When LaNiSi in I41md is calculated with r2SCAN meta-GGA, the density is 6.11 g/cm³, the energy above competing phases is 26 meV/atom, the cohesive energy is 5.15 eV/atom and the states at Fermi level is 0.81 per eV per atom.
When double perovskite ErNaCs2Cl6 is calculated with r2SCAN+rVV10, the density is 3.75 g/cm³ and the energy above competing phases is -31 meV/atom.